Simulation summary

Q: What does PET-OMat-S (machine-learned potential) give for tetragonal MoPdSi<sub>2</sub> in P4/mmm, tetragonal?
A: The lowest optical phonon at the zone centre (negative if imaginary) is -38.17 cm⁻¹.

Q: What does DFT (PBEsol) give for hexagonal ScAgO<sub>2</sub> in P6<sub>3</sub>/mmc, hexagonal?
A: The lowest optical phonon at the zone centre (negative if imaginary) is 42.28 cm⁻¹, the mean lattice thermal conductivity at 300 K is 19.95 W/(m K), the lattice thermal conductivity across the c axis at 300 K is 16.48 W/(m K), the lattice thermal conductivity along the c axis at 300 K is 26.89 W/(m K) and the mean lattice thermal conductivity at 300 K with a single isotope of each element is 20.02 W/(m K).